Al3 As3 B2 P2 in R3m, #160, C at the P position (next to 1 B), 1/6 substitution / PBE / cell length a: 3.668 Å / lattice constant c: 46.27 Å / average nearest-neighbor distance at the doped site: 1.572 Å / relative variation of the volume per atom: -3.725 %
Bi1 Sb1 Se1 Te2 in P2/m, #10, I at the Te position (next to 2 Bi and 1 Sb), 12.5% I doping / r²SCAN+D3(BJ) / cell length a: 7.508 Å / unit cell dimension b: 4.268 Å / lattice constant c: 10.45 Å / ⟨d⟩ from the doped site to its 3 NNs: 3.217 Å / relative variation of the volume per atom: 1.745 %